1. non-crystalline SiO2 carrying 4.1 OH per nm² of surface, surface O atom (bonded to Si; accepting an H bond from N, accepting an H bond from O; 0.4 Å below the adsorbate-free surface's top heavy atom) beside reacted trimethyl(pyrrolidino)silane (turned into C7H18NSi (with H from the slab, with no bond to the surface)), 0.69 nm⁻² coverage: r²SCAN on r²SCAN+rVV10 geometries (remark: one small patch, and a learned potential made the glass; the surface is metastable, as it has a lower form; other products may be lower) ground-state partial charge on O from Bader analysis -1.52 e, final-state partial charge on O from Bader analysis, including the charge of the core hole -0.85 e